DFT results

ωB97M-V/SMD//B3LYP-D4 gives the second transition state in the aqueous cleavage of the Si-As bond of SiH2(OH)-AsH2 (a cluster model of arsenic-doped silicon) by HF2⁻ with NH4⁺ (3 further explicit waters, etchant at 1 mol/L, its parts already together, associative path; at this point: Si-As breaks and H transfer) a Wiberg bond index (WBI) for the Si-As bond to the departing group of 0.39, a partial charge on the central Si from IAO population analysis of 1.31 e and an IAO charge q(As) of the leaving atom of -0.25 e.